Calculated properties

Calculations on Zn(OCN)2 (space group C2/m) with rev-vdW-DF2 yield a magnetic moment of 0.0 μB/atom.